Compound, Symmetry, System, Method, Remark, net magnetization [μB per atom], lab value
Co3Fe4, -, "film with its surfaces parallel to the (001) planes, around 10 Å thick, {100} surface in the parent cubic setting, substitutional Cr on the outermost Fe sites", PBEsol, -, 2.32, -
hexagonal Pt5Co (10-10), P-62m, 12.3 Å slab, PBEsol, -, 0.63, -
MnSnS4, P2/m, -, rVV10+SOC, -, 0.47, -
monoclinic Ru2FeCrNb2, C2/m, -, PBEsol, -, 0.17, -
cubic CrInCs2I6, Fm-3m, -, r2SCAN, not the ground state, 0.30, -
Ti2Pt3Zn, C2/m, "(100) surface, 4.1 Å film", PBEsol, -, 0.00, -
orthorhombic Mn2TaB4 (010), Immm, 6.2 Å slab, PBEsol, -, 0.51, -
rhombohedral CuAg2Co (11-20), R3m, 8.1 Å slab, r2SCAN, -, 0.49, -
HfVO4, -, "(001) film, about 10 Å thick ({110} on the underlying tetragonal axes), with Se for the outermost O", LDA, "doubtful: the k-mesh, or the interpolation on it, may be too coarse", 0.23, -
CuPt2, -, "film with its surfaces parallel to the (0001) planes, thickness ≈ 13 Å, Ni substituted for the outermost Pt", r2SCAN, -, 0.23, -
Ti3TaMn2, -, "(101) film, about 11 Å thick (on the ordered crystal's own axes)", r2SCAN, -, 0.22, -
Ba2Bi2NiTe2O12, R-3, -, r2SCAN, -, 0.11, -
Ag2CrGaF8, Cmmm, "(010) surface, 3.8 Å film", r2SCAN+rVV10, -, 0.25, -
hexagonal MnFrBr3, P63/mmc, -, HSE06, not the ground state, 1.00, -
MnSc6As2, -, "film with its surfaces parallel to the (10-10) planes, around 12 Å in thickness, indices relative to the ordered structure's axes, outermost Sc exchanged for Ti", PBEsol, -, 0.09, -
tetragonal AlFeCo2, I4/mmm, -, PBEsol, -, 1.24, "AlFeCo2 (L2_1, Fm-3m): saturation moment per atom 1.23 μB"
orthorhombic GaNi5Ir2 (110), Fmmm, 6.3 Å slab, HSE06, -, 0.69, -
BaMnF4, Cmc21, -, HSEsol, not the ground state, 0.83, -
NbTaSc2Ge2, -, "film with its surfaces parallel to the (001) planes, thickness ≈ 15 Å, Ti substituted for the outermost Sc", PBEsol+SOC, -, 0.09, -
tetragonal GaCoFe4 (110), P4/mmm, 8.1 Å slab, HSE12s, "doubtful: the cells may be in different spin or electronic states, so their differences needn't come from the stated change", 2.36, -
orthorhombic Ti2NiO5, Cmcm, -, r2SCAN+rVV10, -, 0.25, -
tetragonal ZnCo4, I4/m, -, PBEsol, -, 1.19, -
rhombohedral Cu3Pt3Co (11-20), R3m, 5.3 Å slab, PBEsol, -, 0.26, -
V2TiMoO8, Immm, -, LDA, -, 0.27, -